Computed values

| Compound | Space group | Case | Theory | Mean nearest-neighbor separation [Å] | avg. NN distance at the Nb site (6 neighbors) [Å] |
|---|---|---|---|---|---|
| BaSrNb2O6 | Fm-3m, no. 225 | in the BaSrTi2O6 lattice | PBE | 2.157 | 1.992 |